First-principles data

[HSE] InGaSSe, two-dimensional structure (remark: doubtful): ionization energy = 6.9 eV
[GGA-PBE] Ge4Te3Se, two-dimensional structure: ionization energy = 4.3 eV
[WC] In2Ga2Se3Te, sheet, +1.5% biaxial strain in its plane (remark: doubtful): ionization energy = 5.3 eV
[GGA-PBE] Sb3InSe2Te4, sheet (remark: doubtful): ionization energy = 4.9 eV